Calculated properties

With HSE06, we obtain for a B_Si-As_Si pair in alpha-quartz SiO2 (charge -1, spin 1/2, about C1 symmetry, nucleus: O with 1 Si at 1.61 Å and 1 As at 1.76 Å, 1.76 Å from the atom with the most spin) (remark: this charge is never the stable one) a net p spin on the atom (in its PAW sphere) of 0.020 electrons. With HSE06, we obtain for a C_Si-Al_Si pair in β-Si3N4 (charge 0, spin 1/2, about C1 symmetry, nucleus: N with 2 Si at 1.71 Å and 1 Al at 1.84 Å, 2.71 Å from the atom with the most spin) a net p spin on the atom (in its PAW sphere) of 0.089 electrons. With HSE06, we obtain for a vacancy of Zn in wurtzite ZnO [P63mc] (charge +1, spin 3/2, about C3v symmetry, nucleus: O with 4 Zn at 1.95 to 1.98 Å, 3.04 Å from the atom with the most spin, mean of 6 alike) a net p spin on the atom (in its PAW sphere) of 0.028 electrons. With HSE06, we obtain for the point defect C_O in monoclinic HfO2 (charge -1, spin 1/2, on the O site with 4 Hf at a mean 2.20 Å, about C1 symmetry, nucleus: O with 4 Hf at 2.13 to 2.27 Å, 2.66 Å from the atom with the most spin) (remark: this charge is never the stable one) a net p spin on the atom (in its PAW sphere) of 0.019 electrons. With HSE06, we obtain for a H_i-Cl_O pair in α-Al2O3 (charge +1, spin 1/2, about C1 symmetry, nucleus: O with 4 Al at 1.87 to 1.99 Å and 1 H at 2.00 Å, 2.0 Å from the atom with the most spin) (remark: this charge is never the stable one) a net p spin on the atom (in its PAW sphere) of 0.048 electrons. With HSE06, we obtain for Al on Si's site next to a vacancy of N in Si2N2O [Cmc21] (charge -1, spin 1/2, about C1 symmetry, nucleus: O with 2 Si at 1.62 to 1.65 Å, 3.69 Å from the atom with the most spin) a net p spin on the atom (in its PAW sphere) of 0.011 electrons. Calculations on the point defect Mg_Ga in wurtzite GaN (charge 0, spin 1/2, about C1 symmetry, nucleus: N with 3 Ga at 1.90 to 1.91 Å and 1 Mg at 2.05 Å, with the most spin, mean of 2 alike) with HSE06 (remark: may not be the lowest state of this charge; the cell is far too small for this state) yield a net p spin on the atom (in its PAW sphere) of 0.036 electrons. Calculations on the point defect V_Hf in HfZrO4 [No. 7] (polar orthorhombic phase, Hf and Zr in alternate (001) planes, charge -1, spin 1/2, about C1 symmetry, nucleus: O with 1 O at 1.32 Å, 1 Hf at 2.26 Å and 1 Zr at 2.42 Å, 1.32 Å from the atom with the most spin) with HSE06 (remark: the state is in doubt) yield a net p spin on the atom (in its PAW sphere) of 0.269 electrons. With HSE06, we obtain for the point defect Co_Ga in InGaZnO4 [No. 10] (Ga and Zn ordered in rows, charge 0, spin 2, about Cs symmetry, nucleus: O with 1 Co at 1.91 Å, 2 Zn at 1.98 Å and 1 Ga at 2.10 Å, 1.91 Å from the atom with the most spin) a net p spin on the atom (in its PAW sphere) of 0.135 electrons.